First-principles data

Crystal, Symmetry, Theory, Result
La-Ir-Ga compound LaIr4Ga, P6/mmm, r2SCAN meta-GGA, interband contribution to ε_2 at 0.5 eV 88; interband contribution to ε_2 at 0.75 eV 70; interband contribution to ε_2 at 1 eV 41; interband contribution to ε_2 at 1.25 eV 40; interband contribution to ε_2 at 1.5 eV 34; interband contribution to ε_2 at 2 eV 24
Sc-Co-Cu compound Sc2Co3Cu, R-3m, r2SCAN meta-GGA, interband contribution to ε_2 at 0.5 eV 41; interband contribution to ε_2 at 0.75 eV 39; interband contribution to ε_2 at 1 eV 49; interband contribution to ε_2 at 1.25 eV 37; interband contribution to ε_2 at 1.5 eV 31; interband contribution to ε_2 at 2 eV 22
Ti9C2O4, P-3c1, r2SCAN meta-GGA, interband contribution to ε_2 at 3 eV 16; interband contribution to ε_2 at 5 eV 6.6
zirconium zinc antimonide (Zr2ZnSb3), P-4m2, r2SCAN meta-GGA, interband contribution to ε_2 at 3 eV 19; interband contribution to ε_2 at 5 eV 13